r2SCAN ΔSCF gives a nearest-neighbor S_O–Sr_Hf pair in baddeleyite-type HfO₂ (charge 0, on the O site with 3 Hf at 2.04 to 2.14 Å, atom: S with 1 O at 1.68 Å, 5 Hf at 2.42 to 3.25 Å and 1 Sr at 2.72 Å, part of the defect) (remark: such values missed their lab check, which had only other elements) a ΔE_B(S 2p) relative to S_O (q = 0) of 2.79 eV, a S 2p initial-state CLS vs. S_O (q = 0) of 2.70 eV and a core-hole screening contribution to the S 2p binding-energy shift with respect to substitutional S_O with charge 0 of 0.09 eV. RPBE//r2SCAN+rVV10 gives the reaction O(surface) + 2 HBr(g) → 2 Br(surface) + H2O(g) on SrTiO₃(001) (tetragonal, TiO₂-terminated), starting from the bare surface, with 2.5 O per square nanometre exchanged for 2 Br apiece (cell area 1.21 nm²) (remark: not checked against measurements; a rebuilt layer, which a real surface needn't reach) a mean reaction energy between zero coverage and this coverage of -1.39 eV and an incremental reaction energy, averaged from 0.8 per nm² up to this coverage of -1.28 eV. PBE0-D3(BJ)/SMD//B3LYP-D4 with no outer waters gives the aqueous conversion of [Mn(C2H8N2)(OH)(H2O)2]⁺ (distorted trigonal bipyramidal, sextet, ligand bound by 2 amine N) to [Mn(C2H8N2)(OH)(H2O)]⁺ (tetrahedral, sextet, ligand bound by 2 amine N) (balanced by liquid water; ligand, in any protonation state: ethylenediamine) (remark: not checked against measurements) a change in standard Gibbs free energy at 25 °C of 4.3 kJ/mol. optB88-vdW//rev-vdW-DF2 predicts that loss of one F atom from adsorbed AlF₃ to the surface, forming AlF₂* and F*, on Al-terminated NiAl(100) (remark: the same calculation in rev-vdW-DF2 missed its lab check) has an intrinsic activation energy of the surface step, from the adsorbed reactant of 0.44 eV and a transition-state energy relative to the gas-phase reactant of -2.35 eV. HSE06-D3(BJ)//r2SCAN+rVV10 predicts that the reaction H2O(g) + CH3* → OH* + CH4(g) (exchange with a surface group; the molecule's H atom bonds to the surface group's C atom, and the rest of the molecule stays on the surface) at a surface In atom on otherwise H-covered InN(0001) (H on three top atoms in four, a neighbouring In bears H, 1.30 nm² cell) (remark: not checked against measurements) has an E_ads of the unreacted molecule (negative = bound) of -1.07 eV, an energy of the separated products relative to the separated reactants of -0.76 eV, a reaction energy from separated reactants to adsorbed products, before desorption of -0.81 eV and a desorption energy E_des (gaseous product) of 0.05 eV. HSE06 hybrid DFT predicts that Ca on Ga's site next to Sn on Ga's site in β-Ga2O3 (C2/m) (charge +1, spin 1/2, on the Ga site with 6 O at a mean 2.00 Å and the Ga site with 6 O at a mean 2.00 Å, about C1 symmetry, nucleus: Ga with 4 O at 1.81 to 1.90 Å, 1.9 Å from the atom with the most spin) has a C_Q(⁶⁹Ga) of 36.4 MHz, a nuclear quadrupole coupling asymmetry η of 0.21, an atomic spin population (Voronoi partitioning) of -0.005 electrons, a s-orbital spin population in the atom's PAW sphere of -0.004 electrons, a PAW-sphere p spin population of the atom of -0.009 electrons and a N_d↑ − N_d↓ in the atom's PAW sphere of 0.005 electrons. PBEsol ΔSCF on r2SCAN+rVV10 geometries predicts that a surface Cu atom (bonded to O, and to Cl of the adsorbate; 0.7 Å below the adsorbate-free surface's top heavy atom; Cu-O 1.85 Å, Cu-adsorbate Cl 2.10 Å) beside reacted Si(nPr)Cl3 (split into C3H7Cl2Si (on Cu and O) and Cl (on Cu)) on bare, unpassivated (111) Cu₂O (0.81 nm⁻² coverage) (remark: its lab check passed, but had no case like this; another termination may be more stable; the surface is metastable, as it has a lower form; includes a rearrangement of the slab; its calibration, in a metal, may not carry over; other products may be lower; less sure for a transition metal in a compound) has a binding energy E_b of the copper 2p3/2 level with respect to the vacuum level of the surface without adsorbates (calibrated to one measured line) of 937.69 eV. G0W0@ωB97X-D3(BJ)//ωB97X-D3(BJ) predicts that gaseous AlMe2(NHtBu) (name: (tert-butylamido)dimethylaluminium) (remark: not checked against measurements) has an electron binding energy of occupied level 8, numbered downward from the highest with degenerate levels taken together of 13.9 eV, an electron binding energy of occupied level 9, numbered downward from the highest with degenerate levels taken together of 14.4 eV, an electron binding energy of occupied level 10, numbered downward from the highest with degenerate levels taken together of 15.4 eV, an electron binding energy of occupied level 11, numbered downward from the highest with degenerate levels taken together of 16.0 eV, an electron binding energy of occupied level 12, numbered downward from the highest with degenerate levels taken together of 18.3 eV and an electron binding energy of occupied level 13, numbered downward from the highest with degenerate levels taken together of 21.7 eV. r2SCAN+rVV10 predicts that a shorted metal-ferroelectric-metal structure of Pca2_1 ZrO₂(001) with Mo(110) as top and bottom electrodes (10 cation layers thick, bcc Mo electrodes strained to the film, abrupt single-domain model, P relative to cubic fluorite, layers numbered from the interface P points away from) (remark: not checked against measurements) has an avg. cation Bader charge, cation plane no. 7 of 2.68 e, an avg. cation Bader charge, cation plane no. 8 of 2.68 e, an avg. cation Bader charge, cation plane no. 9 of 2.67 e and an avg. cation Bader charge, cation plane no. 10 of 2.26 e. r2SCAN+rVV10 gives the isolated Zr adatom on Ir(111) at an A step (square microfacet) (remark: this method missed its lab check on barriers) an upper-terrace diffusion barrier (hopping) of 0.393 eV, a hop barrier for an adatom attached at the step's foot, moving along the step of 0.595 eV, a downhill hopping barrier across the step, from the upper edge of 0.817 eV, an Ehrlich–Schwoebel barrier for hopping (step-descent saddle energy minus terrace saddle energy) of 0.660 eV, a step-descent barrier by exchange, from the upper step edge of 0.786 eV and a Schwoebel barrier for exchange at the step edge (descent saddle less terrace saddle) of 0.630 eV. r2SCAN+rVV10 gives a C atom (bonded to O and Ru; one of 2 alike) of intact adsorbed RuCpEt(CO)2 on hydroxylated m-ZrO₂(1̄11) slab with 4.5 bridge-bonded OH per nm² of surface (0.75 nm⁻² coverage) a C-O bond distance of 1.16 Å, a C-Ru bond distance of 1.84 Å and a height above the topmost non-hydrogen atom of the adsorbate-free surface of 1.6 Å. r2SCAN+rVV10 predicts that the reaction Si-H + H2 → Si-H + H2 of one molecule with one Si-H bond in hydrogenated amorphous silicon carbonitride (SiCN:H) with 21% H (modelled as Si46N32C26H28) (at one 1.47 Å bond picked for a low transition state, with the attacked Si bonded to 1 H, 2 N and 1 C, and the leaving H to 1 Si) (remark: the glass is a bond-switching model; this glass's gap and easiest reactions may be those of defects; the highest of 2 saddles; the H passes by way of another atom) has a ZPE correction to the barrier measured from the separated reactants (free gas and empty glass) of 0.11 eV. rev-vdW-DF2 gives Ru(chd)(CO)3 adsorbed on Al/Ru-terminated RuAl(110) (chd: 1,3-cyclohexadiene) (remark: this method missed its lab check on binding energies) a harmonic Gibbs free energy of adsorption at 10 Pa and 200 °C of -2.18 eV, a harmonic Gibbs free energy of adsorption at 10 Pa and 300 °C of -1.84 eV and a harmonic Gibbs free energy of adsorption at 10 Pa and 400 °C of -1.50 eV. PBEsol ΔSCF on r2SCAN+rVV10 geometries gives a surface Cu atom (bonded to 8 Cu, and to Cl of the adsorbate; 0.1 Å above the adsorbate-free surface's top heavy atom; one of 6 alike) beside reacted SiCl4 (split into Cl3Si (on Cu) and Cl (on Cu)) on bare Cu(100) (coverage 0.99 per nm²) (remark: its lab check passed, but had no case like this; other products may be lower) a Cu 2p3/2 binding energy (referenced to the Fermi level, calibrated to one measured line) of 932.49 eV and a ΔBE(Cu 2p3/2) vs. the substrate peak of -0.32 eV. r2SCAN meta-GGA predicts that an O atom (bonded to 2 Ga and 1 Zn; 3.27 Å from the defect) at an O vacancy (charge 0; the missing O was bonded to 1 In, 2 Ga and 1 Zn; nearest metals Ga at 1.5 Å, Zn at 1.7 Å, Ga at 2.3 Å, In at 2.3 Å and Ga at 3.5 Å) in In-Ga-Zn oxide (amorphous, 1:4:1 metal atomic ratio) (remark: not checked against measurements; a learned potential made the glass; with the core hole its sign may differ) has an initial-state chemical shift of the O 1s binding energy from its mean in the defect-free film of -0.50 eV and an O 1s BE shift (initial state only, same atom, defective minus pristine) of -0.11 eV. PBEsol on HSE06 geometries predicts that a nearest-neighbor Al_Hf–La_Zr pair in HfZrO₄ (#7) (polar orthorhombic phase, Hf and Zr in alternate (001) planes, charge -1, spin 1/2, about C1 symmetry, nucleus: Zr with 7 O at 2.06 to 2.28 Å, 2.14 Å from the atom with the most spin) (remark: this charge is never the stable one) has a C_Q(⁹¹Zr) of 30.0 MHz and an atomic spin population (Voronoi partitioning) of -0.013 electrons.